{"formula": "NiRu2HfSi4", "sg": "Pm", "xc": "r²SCAN", "distance from ruthenium to the closest atom in its first coordination shell [Å]": 2.437, "longest Ru bond length in the first coordination shell [Å]": 3.074}
{"formula": "NiRuGe2", "sg": "P21", "xc": "PBE", "distance from ruthenium to the closest atom in its first coordination shell [Å]": 2.460, "longest Ru bond length in the first coordination shell [Å]": 3.041}